Computed values

Within transition-state theory on rev-vdW-DF2//r2SCAN+rVV10 (no better than guessing on published processes), the initial uptake of bis(acetylacetonato)dioxomolybdenum with no inhibitor on amorphous WO3 with 4.1 OH per nm² (a model of tungsten's native oxide) versus amorphous Si3N4 with 4.3 NH2 and 4.3 NH per nm² (precursor at 10 Pa) (remark: this method missed its lab check on sticking probabilities; first steps on ideal surfaces, not a film's selectivity; one patch of a glass that a learned potential made; the limits are for a further step that takes 1 s or no time; the slab has a lower form; this approach missed its lab check on selectivity; uptake on Si3N4 may be too low; uptake on oxidised W is rough) is found to have a lower end of the estimated range of log10 of the oxidised W versus Si₃N₄ uptake-rate ratio at 150 °C of -11.6, a lower end of the estimated range of log10 of the oxidised W versus Si₃N₄ uptake-rate ratio at 250 °C of -9.7, a lower end of the estimated range of log10 of the oxidised W versus Si₃N₄ uptake-rate ratio at 350 °C of -8.4, an upper limit of log10 of the uptake rate on oxidised W over that on Si₃N₄ at 150 °C of -0.9, an upper limit of log10 of the uptake rate on oxidised W over that on Si₃N₄ at 250 °C of -1.0 and an upper limit of log10 of the uptake rate on oxidised W over that on Si₃N₄ at 350 °C of -1.1.